Calculated properties

| Formula | Space group | Case | Theory | Remark | Result |
|---|---|---|---|---|---|
| NaLuPd6O8 | Pm-3 | neutral Na-on-Pd antisite, 32-atom cell, from the pure elements | r²SCAN+D3(BJ)-ATM | - | E_f -1.46 eV |
| FeIr3 | P4/mmm | Pd substituting for Fe, 1 in 8 | HISS | doubtful | total magnetic moment per cell 5.191 μ_B |